HfLiCsSe₂S (Cmcm, No. 63); r2SCAN meta-GGA; ΔHf: -1.6 eV atom⁻¹
lanthanum titanium tantalum oxide LaTiTaO₆ (Cc, No. 9); r2SCAN meta-GGA; ΔHf: -3.5 eV atom⁻¹